Calculated properties

hybrid DFT (HSE06) run on Ag3TaSe2Te2 (space group Cmm2) finished: calculated band gap = 2.03 eV
DFT-PBEsol run on rhombohedral SrLaPSe (space group No. 160), -0.8% isotropic strain within the (0001) plane finished: calculated band gap = 0.81 eV
N12-SX run on cristobalite-type AlPO4 (space group No. 82), +1.5% [100] uniaxial strain finished: calculated band gap = 7.64 eV; vs observed: unstrained AlPO4 (phase not stated): optical gap = 8.1 eV
HSE06+D3(BJ) run on IBrCl2 (space group Cm) (remark: doubtful: this method may have relaxed the cell to another structure than the given one) finished: calculated band gap = 2.98 eV
hybrid DFT (HSE06) run on orthorhombic ordered InAs0.25Sb0.75 (space group No. 38) finished: calculated band gap = 0.00 eV
DFT (r2SCAN) run on monoclinic SnPbGe3Si3 (space group No. 6), biaxially strained by +2% in the (001) plane, cell otherwise fixed finished: calculated band gap = 0.00 eV
vdW-DF run on gurimite (Ba3V2O8), -0.75% [1-100] uniaxial strain finished: calculated band gap = 3.81 eV; vs observed: unstrained Ba3V2O8 (rhombohedral, R-3m): optical gap = 4.0 eV (fundamental absorption boundary, optical absorption)
DFT-PBEsol run on orthorhombic FeB (space group No. 63), biaxially strained by +2.4% in the (001) plane, cell otherwise fixed finished: calculated band gap = 0.00 eV; vs observed: unstrained FeB (Pnma): band gap = 0 eV (a metal, no gap)
hybrid DFT (HSE06) run on Mg3Y3IrSi2 (space group P-62m) finished: calculated band gap = 0.00 eV
hybrid DFT (HSE06) run on tetragonal SrCoCu2O4 (space group No. 123) finished: calculated band gap = 0.00 eV
GW (G₀W₀@r²SCAN) run on Rb3NbSeTe3 (space group R3m), -2.4% biaxial strain in the (0001) plane finished: calculated band gap = 2.57 eV
hybrid DFT (HSE06) run on monoclinic La2Fe2Al2C (space group No. 12), -0.8% isotropic strain within the (001) plane finished: calculated band gap = 0.00 eV
TASK run on Ca2Zn4S5Se (space group P3m1) finished: calculated band gap = 2.93 eV
DFT-PBEsol run on orthorhombic BAl2InN3P (space group No. 38) finished: calculated band gap = 0.19 eV
hybrid DFT (HSE06) run on tetragonal BaLa2Ag3 (space group No. 123) finished: calculated band gap = 0.00 eV
DFT (LDA) run on rhombohedral Ti2PdTe3Se3 (space group No. 146) finished: calculated band gap = 0.00 eV